First-principles data

titanium chromium aluminum carbide TiCr2AlC2 (space group P6_3/mmc, hexagonal) | r²SCAN+rVV10 | DOS within ~0.4 eV of EF: 0.476 states/eV per atom | spin polarization around the Fermi energy: 38.84 % | maximum spin magnetic moment on a single atom: 1.759 μ_B
NiRhPdGa (space group F-43m) | PET-OMat-S (machine-learned potential) | volume: 13.6 Å³/atom
C5H5Cl3GaN (space group P21/c) | PET-MAD-S 1.6+D3(BJ) (machine-learned potential) | formation enthalpy: -0.45 eV atom⁻¹
C16H11ClO (space group P1, triclinic) | r²SCAN+rVV10 | direction-averaged hole mass mh (harmonic mean): 2.570 m_0
Hf3Mo2C2N3 (space group R3m, rhombohedral), at 7.5 GPa | r2SCAN | ΔV/V0: -2.823 %
tantalum molybdenum selenide Ta3MoSe8 (space group Imm2, orthorhombic), +1% uniaxial strain along [100] | r²SCAN+D3(BJ) | maximum first-shell Mo–neighbour separation r_max: 2.559 Å | ⟨ε⊥⟩: -0.206 %
niobium telluride NbTe2 (space group P6_3/mmc, hexagonal) | r²SCAN+rVV10 | formation enthalpy: -0.52 eV atom⁻¹
Au-Ag compound AuAg (space group P2_1/m, monoclinic) | EAM (force field) | volume: 16.9 Å³/atom
Sc-Ir-Zn compound Sc3IrZn2 (space group I4/mmm, tetragonal), I4/mmm order with 67% unlike pairs | PET-OMat-S (machine-learned potential) | shear sound speed (polycrystalline): 2.494 km s⁻¹ | θD^el: 316.5 K
scandium gallium aluminum nitride Sc3GaAl2N6 (space group Cm, monoclinic), -0.8% uniaxial strain along [001] | r2SCAN | computed min. direct gap: 3.203 eV
Ta4IrZn3 (space group Pmmm) | r2SCAN | cell parameter a: 3.979 Å | b-axis length: 3.986 Å | unit cell dimension c: 7.956 Å | ρ_calc: 14.63 g/cc | average nearest-neighbor distance: 2.798 Å
ordered CdSe0.5Te0.5 (space group P-4m2, tetragonal), +1% uniaxial strain along [100] | PBEsol | effective mass of electrons: 0.04 m_0